r2SCAN meta-GGA gives an O atom (bonded to 4 In; to 3 In without the defect; 3.97 Å from the defect) at interstitial H (charge +1; as a hydroxyl; nearest metals Zn at 2.3 Å, In at 2.6 Å, In at 2.6 Å, In at 2.6 Å and In at 3.0 Å) in amorphous In-Ga-Zn oxide (In:Ga:Zn = 3:1:1) (remark: not checked against measurements; a learned potential made the glass; the structure isn't a minimum in HSE06; includes a lasting rearrangement of the glass; without the cell's charged background, about 0.2 eV higher per unit of positive charge; with the core hole its sign may differ) an initial-state ΔBE(O 1s) vs. the O mean in the defect-free film of 0.27 eV and an initial-state chemical shift of the O 1s XPS binding energy from the same atom's defect-free value of 0.20 eV.
r2SCAN meta-GGA gives an O atom (bonded to 3 Ga; 2.12 Å from the defect) at an O vacancy (charge +2; the missing O was bonded to 2 Ga and 1 Zn; nearest metals Ga at 2.0 Å, Ga at 2.1 Å, Zn at 2.5 Å, Ga at 3.3 Å and Ga at 3.4 Å) in amorphous Ga-Zn oxide (Ga:Zn = 1:1) (remark: not checked against measurements; a learned potential made the glass; without the cell's charged background, about 0.2 eV higher per unit of positive charge; with the core hole its sign may differ) an initial-state ΔBE(O 1s) vs. the O mean in the defect-free film of 0.86 eV and an initial-state chemical shift of the O 1s XPS binding energy from the same atom's defect-free value of 0.59 eV.
r2SCAN meta-GGA gives an O atom (bonded to 2 Ga and 1 Zn; 3.98 Å from the defect) at interstitial H (charge -1; as a hydroxyl; nearest metals Ga at 2.4 Å, Zn at 2.5 Å, Zn at 3.1 Å, Ga at 3.1 Å and Zn at 3.2 Å) in amorphous Ga-Zn mixed oxide with a molar Ga-to-Zn ratio of 2:1 (remark: not checked against measurements; a learned potential made the glass; it may ionize in a larger cell; metals trap two of the electrons; without the cell's charged background, about 0.2 eV higher per unit of positive charge; with the core hole its sign may differ) an initial-state ΔBE(O 1s) vs. the O mean in the defect-free film of -0.14 eV and an initial-state chemical shift of the O 1s XPS binding energy from the same atom's defect-free value of 0.06 eV.
r2SCAN meta-GGA gives an O atom (bonded to 3 In and 1 Zn; 3.12 Å from the defect) at interstitial H (charge -1; as H on metal; nearest metals Zn at 1.7 Å, In at 1.9 Å, Zn at 2.5 Å, Ga at 2.9 Å and In at 3.2 Å) in amorphous In-Ga-Zn oxide (In:Ga:Zn = 5:1:3) (remark: not checked against measurements; a learned potential made the glass; usually not the lowest form at this charge; without the cell's charged background, about 0.2 eV higher per unit of positive charge; with the core hole its sign may differ) an initial-state ΔBE(O 1s) vs. the O mean in the defect-free film of 0.22 eV and an initial-state chemical shift of the O 1s XPS binding energy from the same atom's defect-free value of -0.06 eV.
r2SCAN meta-GGA predicts that an O atom (bonded to 1 In and 2 Ga; 3.30 Å from the defect) at an O vacancy with one H 2.5 Å away (charge -1; as H on metal; the missing O was bonded to 3 In; the metals nearest to the vacant site are In at 1.6 Å, In at 1.9 Å, In at 2.2 Å, Ga at 3.2 Å and In at 3.5 Å) in amorphous In-Ga oxide (In:Ga = 1:1) (remark: not checked against measurements; a learned potential made the glass; metals trap two of the electrons, and in HSE06 such forms are almost never as stable as charge +1; without the cell's charged background, about 0.2 eV higher per unit of positive charge; with the core hole its sign may differ) has an initial-state ΔBE(O 1s) vs. the O mean in the defect-free film of 0.20 eV and an initial-state chemical shift of the O 1s XPS binding energy from the same atom's defect-free value of -0.34 eV.
r2SCAN meta-GGA gives an O atom (bonded to 2 In and 2 Zn; 3.20 Å from the defect) at interstitial H (charge +1; as a hydroxyl; nearest metals Zn at 2.3 Å, Zn at 2.4 Å, In at 2.5 Å, Zn at 2.5 Å and Zn at 2.6 Å) in amorphous In-Zn mixed oxide with a molar In-to-Zn ratio of 1:2 (remark: not checked against measurements; a learned potential made the glass; without the cell's charged background, about 0.2 eV higher per unit of positive charge; with the core hole its sign may differ) an initial-state ΔBE(O 1s) vs. the O mean in the defect-free film of 0.33 eV and an initial-state chemical shift of the O 1s XPS binding energy from the same atom's defect-free value of 0.37 eV.
r2SCAN meta-GGA predicts that an O atom (bonded to 2 In and 1 Ga; 3.09 Å from the defect) at interstitial H (charge -1; as a hydroxyl; nearest metals Ga at 2.5 Å, In at 2.7 Å, Ga at 2.7 Å, Ga at 2.9 Å and Ga at 2.9 Å) in amorphous In-Ga mixed oxide with a molar In-to-Ga ratio of 1:5 (remark: not checked against measurements; a learned potential made the glass; metals trap two of the electrons, and in HSE06 such forms are almost never as stable as charge +1; without the cell's charged background, about 0.2 eV higher per unit of positive charge; with the core hole its sign may differ) has an initial-state ΔBE(O 1s) vs. the O mean in the defect-free film of -0.49 eV and an initial-state chemical shift of the O 1s XPS binding energy from the same atom's defect-free value of -0.23 eV.
r2SCAN meta-GGA predicts that an O atom (bonded to 1 In and 3 Zn; 2.73 Å from the defect) at an O vacancy holding one H (charge -1; as H on metal; the missing O was bonded to 1 In and 3 Zn; nearest metals Zn at 1.7 Å, Zn at 1.9 Å, Zn at 2.0 Å, In at 2.4 Å and Zn at 3.6 Å) in a-In–Ga–Zn–O with cation ratio In:Ga:Zn = 1:1:4 (remark: not checked against measurements; a learned potential made the glass; it may ionize in a larger cell; metals trap two of the electrons, and in HSE06 such forms are almost never as stable as charge +1; includes a lasting rearrangement of the glass; without the cell's charged background, about 0.2 eV higher per unit of positive charge; with the core hole its sign may differ) has an initial-state ΔBE(O 1s) vs. the O mean in the defect-free film of -0.04 eV and an initial-state chemical shift of the O 1s XPS binding energy from the same atom's defect-free value of 0.24 eV.